InHBr in Immm by hybrid DFT (HSE06) => computed band gap 2.0 eV